Relaxed structures from a DFT study of these cases:
- an O vacancy with added F near the interface of amorphous Hf0.5Zr0.5O2 on amorphous SiO2
- an O vacancy near the interface of amorphous Hf0.5Zr0.5O2 on amorphous SiO2

They can include metastable forms and reference structures, such as a clean host or a free molecule. Learned potentials proposed many of the starting structures, and made any amorphous part.

A periodic cell (FHf20O149Si35Zr20, charge -1), relaxed in HSE06:
225
Lattice="11 0 0 0 11 0 0 0 24.4819" pbc="T T T"
O 7.056 3.652 0.102
Si 8.044 2.35 0.208
Hf 8.04 7.347 0.182
Zr 3.283 10.71 0.303
O 0.783 8.614 0.485
O 1.205 3.276 0.578
O 7.089 1.203 0.91
Hf 4.331 7.556 0.98
O 9.346 2.786 1.103
Zr 10.616 4.664 1.169
O 6.25 7.995 1.286
Hf 10.795 10.198 1.282
O 1.552 0.212 1.35
O 8.72 5.737 1.363
O 9.052 8.681 1.473
Zr 7.345 10.083 1.553
O 3.966 0.83 1.917
O 3.45 9.243 1.928
O 9.147 0.154 2.028
Zr 2.242 2.112 2.11
O 0.596 5.921 2.367
O 4.198 3.283 2.46
O 3.392 6.675 2.524
Hf 5.682 1.901 2.7
O 7.417 2.912 2.941
O 5.881 10.801 2.935
O 0.242 9.071 3.009
O 0.294 1.694 3.06
Hf 7.829 4.905 3.054
Hf 9.327 1.913 3.152
O 9.806 4.154 3.23
O 1.798 3.654 3.437
Hf 1.663 7.606 3.365
O 7.644 9.231 3.403
O 5.879 5.404 3.465
Zr 3.855 4.929 3.641
Zr 9.402 8.284 3.62
Zr 3.703 10.451 3.571
O 2.593 1.055 3.988
O 8.243 6.63 4.064
O 8.298 0.611 4.439
Zr 0.338 5.039 4.416
O 10.961 7.112 4.6
O 2.755 8.79 4.561
O 5.423 1.698 4.655
O 2.203 6.003 4.69
Zr 6.708 10.198 4.904
Hf 1.162 2.065 5.042
O 10.02 2.424 5.236
O 4.711 10.215 5.243
O 7.566 4.408 5.256
O 3.918 3.911 5.38
Zr 6.56 6.307 5.423
O 6.167 8.259 5.412
O 9.31 8.965 5.535
O 0.328 0.236 5.654
O 4.546 6.32 5.665
O 1.279 3.936 5.872
O 10.104 5.302 6.094
Zr 9.286 0.39 6.189
Hf 4.188 8.394 6.237
Hf 4.501 2.212 6.369
Zr 8.897 3.681 6.517
O 2.48 1.672 6.652
Hf 2.796 5.215 6.672
Zr 9.894 7.263 6.662
O 7.387 10.65 6.767
O 7.844 6.618 7.007
Zr 1.04 10.131 7.142
O 8.435 1.851 7.243
O 2.974 9.834 7.246
O 0.663 8.141 7.272
O 4.959 0.601 7.557
O 6.006 2.883 7.616
O 3.169 7.058 7.563
O 10.008 10.36 7.823
O 3.479 3.713 7.983
O 5.139 8.726 7.981
O 0.089 2.984 8.144
O 1.268 5.505 8.084
Zr 6.839 0.939 8.308
O 8.832 4.305 8.432
O 5.638 5.737 8.51
Zr 1.885 2.258 8.586
O 9.807 6.749 8.688
O 1.175 0.325 8.751
Hf 7.732 6.023 9.001
Hf 1.68 7.357 9.038
Hf 4.032 10.426 8.984
Zr 10.76 4.634 9.23
Hf 5.197 3.867 9.276
Hf 4.823 7.421 9.453
O 3.466 1.385 9.593
O 3.127 8.707 9.639
O 6.057 10.438 9.636
O 8.457 1.002 9.734
Zr 10.271 10.623 9.823
O 6.896 7.586 9.921
O 0.39 8.807 9.916
O 3.288 6.199 10.119
O 6 2.116 10.152
O 6.965 4.444 10.181
O 1.435 3.527 10.375
O 0.755 6.112 10.573
Hf 8.01 2.759 10.702
F 9.018 5.836 10.73
O 9.012 9.222 10.72
O 9.878 3.481 10.859
O 4.035 3.779 11.024
O 10.982 0.831 11.149
Zr 10.228 7.519 11.082
Zr 7.037 9.389 11.065
O 5.058 8.388 11.38
O 3.919 10.69 11.408
Hf 4.224 1.752 11.504
Hf 2.485 5.077 11.536
Hf 0.32 2.571 11.927
O 7.259 10.935 12.24
Si 4.173 9.384 12.316
O 2.416 1.959 12.466
O 7.891 2.416 12.596
O 0.328 7.787 12.674
O 5.436 1.663 13.043
O 0.93 4.354 13.054
O 3.385 5.911 13.112
O 7.253 8.306 13.082
O 2.917 8.749 13.11
Si 6.977 1.207 13.182
Si 8.541 7.242 13.342
O 5.186 9.771 13.552
O 0.321 1.885 13.826
Si 1.856 1.464 13.944
O 2.022 10.901 14.127
O 7.786 6.016 14.188
Si 6.147 8.674 14.246
Si 0.033 7.645 14.255
O 9.594 4.185 14.377
Si 4.259 6.074 14.442
Si 0.18 4.591 14.512
O 5.323 7.314 14.466
O 9.471 7.975 14.524
Si 2.33 9.386 14.488
O 7.405 0.878 14.702
O 4.989 4.64 14.677
O 0.366 6.165 14.788
O 2.769 2.211 15.023
O 1.004 8.671 15.023
Si 8.363 4.886 15.184
O 6.991 9.362 15.45
O 3.389 9.342 15.711
O 7.175 3.923 15.773
O 3.445 6.35 15.839
O 0.665 3.886 15.889
Si 7.623 10.821 15.876
Si 5.569 3.969 16.032
O 4.927 2.514 16.382
O 9.169 10.898 16.389
Si 3.382 2.049 16.501
O 9.062 5.532 16.494
O 0.273 1.454 16.946
O 3.112 0.561 17.041
O 6.792 0.273 17.18
Si 0.86 2.971 17.195
Si 3.345 9.985 17.188
O 5.047 4.878 17.29
Si 4.192 6.263 17.276
O 2.459 2.958 17.477
O 5.321 7.394 17.533
Si 9.988 0.667 17.561
O 4.726 9.863 17.942
Si 8.897 5.741 18.068
O 2.337 9.137 18.126
Si 6.151 10.396 18.349
O 9.133 1.81 18.359
O 3.1 6.543 18.437
O 7.598 6.575 18.386
O 0.128 3.493 18.551
O 10.168 6.548 18.626
Si 6.412 7.549 18.715
O 6.993 9.06 18.707
O 10.392 10.597 18.712
O 8.681 4.34 18.835
Si 9.665 3.122 19.156
Si 2.576 7.908 19.166
O 6.002 0.307 19.649
O 1.188 7.577 19.846
Si 10.646 7.226 19.998
O 5.839 7.126 20.169
Si 9.919 10.214 20.214
O 9.868 8.609 20.336
O 3.587 8.366 20.363
O 8.459 10.8 20.557
Si 7.049 0.521 20.837
O 9.667 2.908 20.776
O 7.216 2.106 20.979
O 10.431 6.175 21.216
Si 4.692 7.548 21.227
O 10.963 10.88 21.264
Si 8.385 2.877 21.773
O 3.946 6.259 21.859
O 7.829 4.337 22.162
O 6.385 10.938 22.171
O 5.41 8.488 22.355
Si 0.46 0.29 22.738
O 1.02 1.829 22.737
O 1.041 7.498 22.659
O 5.224 4.206 22.815
Si 10.665 6.583 22.771
O 2.629 4.067 22.918
Si 3.895 5.117 23.026
O 1.754 10.237 23.07
O 8.61 2.073 23.177
Si 6.126 9.71 23.151
Si 6.705 4.615 23.306
O 9.429 7.442 23.295
Si 1.625 8.623 23.621
Si 1.974 2.779 23.667
O 6.767 6.145 23.724
O 10.837 5.353 23.812
O 7.484 9.315 23.949
O 10.446 10.952 23.915
O 3.193 8.545 24.008
O 3.068 1.768 24.306
O 3.94 5.88 24.44
O 5.212 10.255 24.377

A periodic cell (FHf20O150Si35Zr20, charge +1), relaxed in r2SCAN:
226
Lattice="11 0 0 0 11 0 0 0 24.4819" pbc="T T T"
O 7.05 3.707 0.069
Si 7.996 2.387 0.224
Hf 8.018 7.353 0.152
Zr 3.281 10.762 0.261
O 0.749 8.68 0.467
O 1.193 3.287 0.555
O 7.023 1.272 0.947
Hf 4.301 7.59 0.936
O 9.312 2.808 1.102
Zr 10.609 4.664 1.187
O 6.225 7.974 1.216
O 1.559 0.269 1.283
Hf 10.781 10.291 1.277
O 9.05 8.731 1.388
O 8.681 5.863 1.502
Zr 7.282 10.111 1.501
O 3.968 0.877 1.895
O 3.386 9.257 1.926
O 9.078 0.171 1.995
Zr 2.225 2.137 2.099
O 0.62 5.94 2.33
O 4.204 3.35 2.503
O 3.41 6.702 2.508
Hf 5.674 1.948 2.737
O 0.235 1.614 3.02
O 7.391 3.011 2.989
O 0.228 9.117 2.967
O 5.845 10.809 2.951
Hf 9.28 1.929 3.134
O 9.811 4.162 3.246
Hf 7.864 4.989 3.22
Hf 1.666 7.658 3.309
O 7.546 9.129 3.305
O 1.686 3.609 3.443
Zr 9.353 8.267 3.434
O 5.935 5.478 3.637
Zr 3.713 10.47 3.557
Zr 3.932 5.022 3.681
O 2.565 1.05 3.969
O 8.341 6.649 4.341
O 8.216 0.617 4.377
Zr 0.36 5.038 4.407
O 10.937 7.153 4.505
O 2.736 8.791 4.574
O 5.375 1.712 4.677
O 2.186 6.026 4.673
Zr 6.707 10.112 4.887
Hf 1.137 2.039 5.026
O 10.006 2.39 5.224
O 9.253 9.1 5.34
O 4.706 10.19 5.267
O 3.892 3.904 5.385
O 7.622 4.415 5.435
O 6.166 8.178 5.494
O 4.468 6.318 5.644
O 0.31 0.209 5.662
Zr 6.518 6.216 5.722
O 1.276 3.912 5.884
Zr 9.232 0.382 6.113
O 10.167 5.339 6.125
Hf 4.155 8.392 6.212
Zr 9.83 7.355 6.338
Hf 4.478 2.219 6.397
Zr 9.031 3.658 6.631
Hf 2.779 5.195 6.649
O 2.451 1.653 6.652
O 7.319 10.672 6.742
O 8.027 6.767 7.123
O 8.411 1.845 7.232
O 0.521 8.069 7.2
Zr 0.913 10.124 7.202
O 2.848 9.736 7.385
O 4.899 0.584 7.592
O 3.201 7.04 7.556
O 5.945 2.918 7.652
O 9.869 10.318 7.784
O 3.455 3.718 7.994
O 5.122 8.768 7.966
O 0.025 3.047 8.106
O 1.278 5.528 8.085
O 5.82 5.774 8.181
Zr 6.786 1.002 8.295
Zr 1.862 2.271 8.561
O 8.783 4.246 8.582
O 0.969 0.443 8.719
Hf 1.689 7.431 8.873
Hf 7.782 6.051 9.032
Hf 4.036 10.364 9.02
Hf 5.122 4.03 9.32
Zr 10.835 4.653 9.296
O 9.793 6.539 9.277
Hf 4.905 7.388 9.401
O 3.369 1.302 9.582
O 8.448 1.144 9.735
O 3.192 8.53 9.726
O 0.445 8.941 9.689
O 6.075 10.477 9.676
Zr 10.146 10.807 9.774
O 6.935 7.625 9.878
O 3.794 5.81 10.015
O 5.977 2.231 10.135
O 6.878 4.651 10.289
O 1.417 3.572 10.379
O 1.087 6.28 10.561
Hf 7.984 2.935 10.655
O 9.073 9.3 10.736
O 9.851 3.719 10.991
Zr 10.415 7.681 10.97
O 4.006 3.66 11.103
Zr 7.059 9.392 11.07
O 10.913 0.933 11.163
O 5.105 8.325 11.375
O 3.894 10.601 11.352
Hf 4.213 1.685 11.471
Hf 2.611 5.09 11.521
O 8.935 6.631 11.95
Hf 0.295 2.647 11.955
Si 4.166 9.308 12.278
O 7.345 10.906 12.286
O 2.394 1.901 12.44
O 7.857 2.462 12.532
O 0.361 7.825 12.678
O 5.431 1.589 13.008
Si 6.996 1.223 13.144
O 1.03 4.372 13.077
O 3.479 5.919 13.113
O 7.253 8.215 13.079
O 2.899 8.712 13.091
Si 8.368 7.042 13.376
O 5.192 9.741 13.5
Si 1.841 1.441 13.921
O 0.319 1.945 13.853
O 1.939 10.871 14.112
O 7.668 5.829 14.192
Si 0.046 7.584 14.226
Si 6.153 8.68 14.233
O 9.648 4.163 14.382
O 9.434 7.744 14.39
Si 0.251 4.568 14.518
Si 4.327 6.048 14.467
O 5.365 7.314 14.528
Si 2.273 9.355 14.453
O 7.42 0.959 14.69
O 5.073 4.612 14.697
O 0.425 6.141 14.816
O 2.766 2.167 15.016
O 0.935 8.662 15.027
Si 8.368 4.76 15.175
O 7.029 9.403 15.394
O 3.36 9.297 15.652
O 7.232 3.803 15.848
Si 7.641 10.869 15.833
O 0.678 3.893 15.936
O 3.505 6.287 15.871
Si 5.603 3.889 16.046
O 9.203 10.909 16.325
O 4.954 2.432 16.355
O 9.046 5.55 16.448
Si 3.402 1.989 16.482
O 3.128 0.509 17.038
O 0.301 1.438 16.977
Si 3.37 9.929 17.131
O 6.854 0.287 17.179
Si 0.913 2.945 17.199
O 5.087 4.778 17.323
Si 4.266 6.191 17.302
Si 10.013 0.614 17.531
O 2.503 2.916 17.483
O 5.457 7.272 17.532
O 4.806 9.768 17.78
Si 9.013 5.904 17.973
O 2.38 9.096 18.102
Si 6.175 10.362 18.293
O 9.161 1.769 18.375
O 3.192 6.52 18.467
O 7.742 6.591 18.538
O 0.16 3.49 18.579
O 10.347 6.468 18.597
O 7.049 9.042 18.666
O 10.37 10.54 18.683
O 8.812 4.338 18.803
Si 6.471 7.537 18.755
F 7.429 3.995 18.929
Si 9.799 2.956 19.234
Si 2.651 7.897 19.166
O 5.96 0.234 19.616
O 1.277 7.556 19.879
Si 10.743 7.194 20.016
O 5.894 7.122 20.202
Si 9.897 10.164 20.197
O 3.67 8.41 20.328
O 9.903 8.55 20.285
O 8.413 10.701 20.527
Si 7.012 0.453 20.807
O 9.671 2.886 20.822
O 7.243 2.037 20.912
O 10.464 6.13 21.201
Si 4.715 7.556 21.236
O 10.908 10.897 21.231
Si 8.335 2.821 21.792
O 3.919 6.277 21.82
O 7.782 4.298 22.091
O 6.326 10.944 22.159
O 5.402 8.481 22.385
Si 0.426 0.316 22.71
O 0.981 1.86 22.695
O 1.02 7.498 22.665
O 5.19 4.221 22.781
Si 10.644 6.579 22.77
O 2.58 4.107 22.88
Si 3.861 5.137 22.996
O 1.719 10.263 23.016
O 8.545 2.038 23.192
O 9.397 7.449 23.237
Si 6.119 9.714 23.158
Si 6.677 4.631 23.256
Si 1.952 2.802 23.627
O 6.782 6.168 23.628
Si 1.591 8.661 23.603
O 10.769 5.347 23.814
O 10.413 -0.001 23.893
O 7.5 9.336 23.911
O 3.171 8.594 23.97
O 3.079 1.797 24.223
O 3.919 5.911 24.406
O 5.248 10.249 24.43

A periodic cell (FHf20O150Si35Zr20, charge +1), relaxed in r2SCAN:
226
Lattice="11 0 0 0 11 0 0 0 24.4819" pbc="T T T"
O 6.983 3.671 0.129
Hf 7.943 7.318 0.148
Si 7.955 2.358 0.206
Zr 3.171 10.695 0.254
O 0.655 8.604 0.42
O 1.119 3.251 0.566
O 6.993 1.22 0.938
Hf 4.26 7.567 0.917
O 9.272 2.779 1.097
Zr 10.564 4.676 1.131
Hf 10.711 10.212 1.231
O 1.471 0.221 1.317
O 6.178 7.968 1.293
O 8.979 8.694 1.401
O 8.648 5.809 1.468
Zr 7.234 10.063 1.505
O 3.913 0.818 1.881
O 3.266 9.19 1.942
O 9.063 0.143 2.012
Zr 2.185 2.099 2.089
O 0.6 5.916 2.318
O 4.195 3.306 2.475
O 3.41 6.673 2.513
Hf 5.656 1.911 2.705
O 0.204 9.071 2.949
O 5.803 10.781 2.945
O 7.369 2.973 2.993
O 0.236 1.656 3.076
Hf 9.274 1.915 3.113
O 9.796 4.149 3.236
Hf 7.846 4.951 3.182
Hf 1.673 7.645 3.294
O 7.548 9.168 3.357
O 1.743 3.613 3.457
Zr 9.336 8.266 3.462
Zr 3.673 10.438 3.55
Zr 3.904 4.974 3.646
O 5.92 5.435 3.637
O 2.562 1.034 3.985
O 8.302 6.631 4.298
O 8.225 0.631 4.398
Zr 0.358 5.016 4.387
O 10.926 7.122 4.512
O 2.725 8.765 4.597
O 5.397 1.691 4.673
O 2.186 6.013 4.668
Zr 6.681 10.168 4.905
Hf 1.154 2.048 5.046
O 10.011 2.426 5.271
O 4.675 10.203 5.272
O 3.923 3.919 5.396
O 9.299 9.081 5.382
O 7.623 4.403 5.452
O 6.183 8.215 5.527
O 4.485 6.344 5.647
O 0.327 0.229 5.702
Zr 6.533 6.239 5.67
O 1.295 3.919 5.898
Zr 9.246 0.408 6.125
O 10.188 5.32 6.145
Hf 4.172 8.406 6.223
Hf 4.509 2.231 6.385
Zr 9.885 7.346 6.361
Zr 9.025 3.685 6.644
Hf 2.798 5.222 6.631
O 2.492 1.689 6.678
O 7.333 10.707 6.757
O 8.066 6.723 7.114
O 0.561 8.079 7.211
Zr 0.913 10.134 7.248
O 8.434 1.871 7.257
O 2.854 9.748 7.437
O 4.935 0.611 7.611
O 3.244 7.058 7.57
O 5.969 2.949 7.658
O 9.878 10.387 7.827
O 3.485 3.767 8.012
O 5.15 8.821 7.985
O 1.314 5.568 8.101
O 0.063 3.103 8.186
O 5.871 5.833 8.219
Zr 6.813 1.042 8.315
Zr 1.908 2.317 8.588
O 1.008 0.499 8.73
O 8.756 4.193 8.735
Hf 1.759 7.473 8.889
Hf 4.068 10.391 9.034
Hf 7.823 6.141 9.056
O 9.847 6.579 9.237
Hf 5.154 4.096 9.306
Zr 10.923 4.718 9.346
Hf 4.981 7.448 9.429
O 3.418 1.324 9.609
O 0.503 9.018 9.644
O 8.522 1.289 9.742
O 6.134 10.538 9.721
O 3.257 8.563 9.774
Zr 10.194 10.94 9.792
O 7.028 7.751 9.861
O 3.869 5.867 10.02
O 6.089 2.327 10.159
O 1.468 3.659 10.419
O 6.891 4.774 10.351
Hf 8.084 3.127 10.503
O 1.143 6.353 10.585
O 9.123 9.43 10.76
Zr 10.468 7.781 10.93
O 10.993 1.104 11.129
O 4.061 3.679 11.055
O 9.872 3.81 11.109
Zr 7.117 9.491 11.137
O 5.205 8.358 11.398
O 3.988 10.626 11.413
Hf 4.269 1.719 11.481
Hf 2.74 5.125 11.557
O 8.957 6.771 11.867
Hf 0.363 2.762 12.04
O 7.458 0.169 12.223
Si 4.246 9.312 12.318
O 2.483 1.982 12.447
O 0.365 7.981 12.643
O 5.477 1.717 13.035
O 8.01 2.589 13.125
O 1.358 4.42 13.116
O 3.789 5.758 13.126
O 7.326 8.289 13.147
O 2.992 8.659 13.112
Si 6.968 1.224 13.324
Si 8.437 7.086 13.34
O 5.287 9.715 13.547
O 0.389 1.891 13.834
Si 1.934 1.469 13.915
O 10.003 4.474 13.999
O 7.75 5.804 14.033
O 2.234 10.915 14.009
Si 0.123 7.714 14.205
Si 6.19 8.614 14.328
O 9.514 7.684 14.404
Si 2.368 9.392 14.443
O 7.766 3.224 14.464
Si 0.535 4.766 14.499
Si 4.455 5.928 14.576
O 5.445 7.231 14.61
O 7.185 0.711 14.81
Si 8.599 4.646 14.782
O 0.729 6.334 14.766
O 0.925 8.884 14.959
O 2.728 2.241 15.071
O 5.222 4.556 15.072
O 7.011 9.237 15.57
O 3.381 9.237 15.69
O 3.392 6.198 15.792
O 0.684 4.01 15.915
Si 7.563 10.726 16.001
O 8.889 5.074 16.324
O 9.129 10.875 16.375
Si 5.313 3.798 16.513
Si 3.138 1.921 16.6
O 4.698 2.314 16.66
F 6.835 3.586 16.841
O 0.081 1.554 16.889
O 2.738 0.416 16.967
Si 0.701 3.035 17.212
Si 3.199 9.893 17.161
O 6.797 0.174 17.333
Si 3.868 6.159 17.346
Si 9.875 0.697 17.567
O 2.266 2.868 17.578
O 4.61 4.742 17.618
O 4.947 7.335 17.622
Si 8.651 5.602 17.871
O 7.3 6.451 17.944
O 4.582 9.943 17.906
O 2.192 9.034 18.066
O 8.983 1.815 18.359
O 2.667 6.422 18.373
Si 6.019 10.304 18.426
O 10.914 3.59 18.516
O 9.852 6.527 18.469
Si 6.211 7.396 18.634
O 6.788 8.907 18.711
O 10.29 10.627 18.711
O 8.457 4.347 18.861
Si 2.331 7.824 19.135
Si 9.477 3.143 19.154
O 5.828 0.18 19.746
O 0.901 7.619 19.778
Si 10.365 7.192 19.865
O 5.752 6.941 20.128
O 9.588 8.577 20.216
Si 9.757 10.185 20.183
O 3.446 8.203 20.268
O 8.314 10.804 20.55
O 9.523 2.911 20.769
Si 6.904 0.505 20.881
O 7.064 2.098 20.973
O 10.229 6.154 21.118
Si 4.593 7.455 21.156
O 10.821 10.791 21.251
Si 8.24 2.87 21.765
O 3.845 6.208 21.857
O 7.694 4.335 22.163
O 5.304 8.477 22.236
O 6.273 10.968 22.259
O 0.914 7.463 22.586
Si 0.337 0.268 22.695
O 0.9 1.808 22.697
Si 10.527 6.553 22.673
O 2.498 4.056 22.901
O 5.101 4.157 22.865
Si 3.776 5.084 23.035
O 1.638 10.221 23.028
Si 6.012 9.65 23.12
O 8.486 2.062 23.169
O 9.303 7.411 23.237
Si 6.582 4.601 23.322
Si 1.862 2.751 23.629
Si 1.502 8.59 23.555
O 10.7 5.328 23.746
O 6.628 6.141 23.73
O 7.385 9.257 23.902
O 10.326 10.969 23.891
O 3.075 8.523 23.956
O 2.979 1.743 24.252
O 3.816 5.871 24.443
O 5.117 10.106 24.418

A periodic cell (FHf20O150Si35Zr20, charge +2, net moment 1 μB), relaxed in r2SCAN:
226
Lattice="11 0 0 0 11 0 0 0 24.4819" pbc="T T T"
O 7.031 3.702 0.072
Hf 7.997 7.355 0.135
Si 7.978 2.381 0.212
Zr 3.264 10.754 0.254
O 0.733 8.671 0.47
O 1.176 3.289 0.601
O 7.008 1.267 0.945
Hf 4.283 7.58 0.938
O 9.293 2.804 1.099
Zr 10.56 4.665 1.161
O 6.204 7.978 1.221
O 1.546 0.259 1.295
Hf 10.764 10.28 1.274
O 9.033 8.724 1.389
O 8.668 5.853 1.49
Zr 7.261 10.107 1.492
O 3.943 0.871 1.909
O 3.369 9.246 1.932
O 9.059 0.161 2
Zr 2.2 2.107 2.115
O 0.603 5.892 2.358
O 4.146 3.347 2.525
O 3.384 6.692 2.522
Hf 5.646 1.95 2.726
O 0.215 1.589 3.022
O 7.367 3.002 2.987
O 0.218 9.105 2.971
O 5.832 10.816 2.956
Hf 9.256 1.914 3.128
O 9.782 4.145 3.244
Hf 7.84 4.98 3.204
Hf 1.658 7.66 3.33
O 7.529 9.132 3.306
Zr 9.331 8.266 3.429
O 1.651 3.552 3.607
O 5.917 5.477 3.641
Zr 3.712 10.451 3.553
Zr 3.927 5.032 3.693
O 2.527 0.998 3.97
O 8.327 6.64 4.322
O 8.21 0.614 4.39
Zr 0.311 5.04 4.379
O 10.926 7.152 4.504
O 2.746 8.771 4.587
O 5.351 1.73 4.669
O 2.164 5.993 4.71
Zr 6.702 10.12 4.885
Hf 1.103 1.94 5.042
O 10.009 2.373 5.225
O 9.232 9.085 5.349
O 4.701 10.205 5.278
O 3.871 3.921 5.412
O 7.614 4.416 5.425
O 6.171 8.19 5.51
O 4.469 6.343 5.647
O 0.295 0.142 5.678
Zr 6.533 6.225 5.724
O 1.282 3.877 5.937
Zr 9.218 0.355 6.131
O 10.183 5.323 6.106
Hf 4.173 8.421 6.23
Zr 9.85 7.364 6.341
Hf 4.485 2.224 6.399
Zr 9.02 3.649 6.62
O 2.459 1.642 6.651
Hf 2.846 5.258 6.68
O 7.306 10.684 6.746
O 8.05 6.757 7.112
O 0.543 8.073 7.195
O 8.438 1.838 7.254
Zr 0.897 10.127 7.273
O 2.836 9.739 7.434
O 4.901 0.6 7.608
O 3.268 7.058 7.606
O 5.961 2.926 7.65
O 9.844 10.294 7.807
O 0.104 3.165 7.883
O 3.472 3.732 8.001
O 1.303 5.572 8.046
O 5.142 8.797 7.982
O 5.841 5.78 8.171
Zr 6.789 1.014 8.307
Zr 1.907 2.28 8.57
O 8.828 4.258 8.567
O 0.887 0.535 8.726
Hf 1.713 7.462 8.883
Hf 7.8 6.061 9.03
Hf 4.07 10.361 9.047
O 9.82 6.558 9.249
Hf 5.138 4.038 9.331
Zr 10.854 4.693 9.26
Hf 4.924 7.391 9.403
O 3.365 1.298 9.584
O 8.457 1.169 9.747
O 0.468 8.97 9.67
O 6.104 10.494 9.688
O 3.215 8.535 9.755
Zr 10.114 10.833 9.805
O 6.957 7.637 9.863
O 3.825 5.809 10.025
O 5.982 2.244 10.143
O 1.405 3.56 10.317
O 6.9 4.661 10.282
O 1.097 6.274 10.528
Hf 7.992 2.948 10.68
O 9.084 9.299 10.75
O 9.874 3.72 10.944
Zr 10.428 7.694 10.964
O 3.998 3.657 11.099
Zr 7.068 9.393 11.095
O 10.894 0.916 11.213
O 5.128 8.327 11.369
O 3.924 10.607 11.35
Hf 4.225 1.688 11.489
Hf 2.625 5.097 11.532
Hf 0.305 2.65 11.947
O 8.944 6.634 11.913
Si 4.187 9.308 12.278
O 7.374 10.925 12.28
O 2.393 1.904 12.428
O 7.871 2.478 12.551
O 0.391 7.794 12.656
O 5.45 1.594 13.011
O 1.046 4.381 13.05
O 3.498 5.929 13.104
O 7.271 8.211 13.072
O 2.913 8.722 13.079
Si 7.017 1.227 13.158
Si 8.383 7.028 13.352
O 5.224 9.739 13.488
Si 1.844 1.446 13.918
O 0.331 1.978 13.85
O 1.916 10.872 14.083
O 7.679 5.814 14.157
Si 0.069 7.567 14.211
Si 6.176 8.676 14.237
O 9.664 4.169 14.364
O 9.457 7.724 14.357
Si 2.276 9.365 14.439
Si 0.269 4.558 14.508
Si 4.341 6.05 14.469
O 5.382 7.314 14.526
O 7.435 0.953 14.699
O 5.08 4.61 14.687
O 0.457 6.13 14.804
O 2.786 2.155 15.005
O 0.944 8.657 15.005
Si 8.379 4.759 15.16
O 7.057 9.397 15.392
O 3.366 9.319 15.63
O 7.243 3.805 15.833
Si 7.669 10.862 15.841
O 0.692 3.885 15.925
O 3.511 6.29 15.862
Si 5.613 3.887 16.038
O 4.968 2.427 16.344
O 9.234 10.906 16.318
O 9.051 5.564 16.426
Si 3.416 1.987 16.48
O 3.129 0.512 17.04
O 0.321 1.438 16.979
Si 3.38 9.932 17.119
O 6.892 0.274 17.193
Si 0.927 2.947 17.198
O 5.093 4.777 17.311
Si 4.258 6.182 17.303
Si 10.032 0.614 17.532
O 2.519 2.925 17.471
O 5.434 7.273 17.555
O 4.824 9.775 17.744
Si 9.007 5.91 17.956
O 2.398 9.083 18.081
Si 6.184 10.354 18.295
O 9.177 1.769 18.371
O 3.169 6.495 18.459
O 7.726 6.577 18.52
O 0.17 3.497 18.574
O 10.335 6.486 18.582
O 7.039 9.029 18.689
O 10.382 10.541 18.688
O 8.819 4.337 18.777
Si 6.461 7.523 18.768
F 7.44 3.989 18.922
Si 9.807 2.963 19.225
Si 2.648 7.885 19.15
O 5.95 0.23 19.612
O 1.269 7.571 19.868
Si 10.735 7.205 20.003
O 5.897 7.098 20.22
Si 9.893 10.171 20.199
O 3.673 8.392 20.311
O 9.896 8.557 20.293
O 8.41 10.713 20.523
Si 7.003 0.456 20.8
O 9.659 2.899 20.814
O 7.227 2.042 20.908
O 10.458 6.134 21.186
Si 4.707 7.544 21.235
O 10.899 10.905 21.242
Si 8.323 2.827 21.78
O 3.901 6.277 21.835
O 7.766 4.3 22.095
O 6.32 10.945 22.155
O 5.38 8.48 22.388
Si 0.408 0.321 22.72
O 0.959 1.867 22.73
O 1.008 7.5 22.662
O 5.168 4.213 22.789
Si 10.634 6.578 22.752
O 2.556 4.109 22.91
Si 3.843 5.133 23.005
O 1.706 10.269 23.034
Si 6.099 9.716 23.149
O 8.535 2.042 23.184
O 9.384 7.437 23.235
Si 6.657 4.625 23.255
O 6.757 6.162 23.637
Si 1.575 8.658 23.604
Si 1.93 2.808 23.658
O 10.761 5.343 23.801
O 7.479 9.332 23.911
O 10.395 10.995 23.904
O 3.155 8.592 23.978
O 3.054 1.802 24.263
O 3.905 5.903 24.42
O 5.232 10.257 24.428
